1. NbPtAl2 in P4/mmm, -0.75% [001] uniaxial strain: HSE06 (remark: without LO-TO splitting) highest Γ-point phonon frequency 345 cm-1
2. ordered Na1.5Li0.5Te in P-4m2: BEEF-vdW enthalpy of formation -0.95 eV/atom
3. CoNi3Mn4 in Im-3m: MEAM (force field) mean atomic volume 11.6 Å³/atom
4. MgZr3Zn2NiAl2 in Amm2: r2SCAN mass per unit volume 5.784 g/cc, average nearest-neighbor distance 2.608 angstrom, length of lattice vector a 4.058 angstrom, lattice parameter b 11.43 angstrom, c-axis lattice parameter 6.701 angstrom, mean bond length between the Zn site and its 9 nearest neighbours 2.771 angstrom